{"compound": "2H-MoTe2", "space_group": "P63/mmc", "system": "Al on Mo's site", "method": "DFT-HSE06", "remark": "not converged with the cell's size; not checked against measurements", "transition level above valence band (+1/0) [eV]": 0.16, "transition level below conduction band (+1/0) [eV]": 1.05}
{"compound": "V_OH defect (one H inside an O vacancy) in a-In-Ga-Zn-O with In:Ga:Zn = 1:4:1", "system": "charge -1, with H bonded to Ga at 1.57 Å, and 2.52 Å from the nearest O", "method": "DFT-r2SCAN", "remark": "a learned potential made the glass; this method's wavenumbers just missed their lab check", "highest harmonic wavenumber of H [cm-1]": 1878, "Bader charge of H [e]": -0.43}